Calculated properties

Calculations on indium diffusion by exchange with a vacancy in RhAl (rhodium aluminide) (Pm$\bar{3}$m) (on the Al sublattice, in a pair with one Al vacancy) with optB86b-vdW on r²SCAN geometries (remark: the same calculation in r2SCAN missed its lab check) yield an activation energy of diffusion at a fixed vacancy concentration of 1.87 eV.
With rev-vdW-DF2, we obtain for the BCl$_{3}$ adsorption complex on clean Ru(10$\bar{1}$0) (non-dissociative adsorption, θ = 1.09 nm⁻²) (remark: the same calculation in r2SCAN+rVV10 missed its lab check; at best metastable, as a reacted form is lower in r2SCAN+rVV10) an adsorption energy (negative if bound) of -2.29 eV.
Calculations on a single Re adatom on bare Si(100), with buckled dimers (p(2×2)) (including any reaction with the surface) with r²SCAN+rVV10 (remark: this method missed its lab check; an atom lies within the surface; it reacts with the surface, and a lower structure may well be missing) yield a binding energy against the free atom (positive if bound) of 7.86 eV.
With DLPNO-CCSD(T)/CBS//B3LYP-D4 plus ωB97M-V/SMD solvation with no outer waters and a literature proton hydration energy, we obtain for the acid dissociation [Cd(C$_{6}$H$_{4}$O$_{2}$)(H$_{2}$O)$_{3}$] ⇌ [Cd(C$_{6}$H$_{4}$O$_{2}$)(OH)(H$_{2}$O)]⁻ + H$_{2}$O + H⁺ in aqueous solution (ligand, in any protonation state: catecholate) (remark: the same calculation in ωB97M-V/SMD missed its lab check; the method's mean absolute error on like measurements is 4.4 log units) a pKa at 25 °C of 12.3.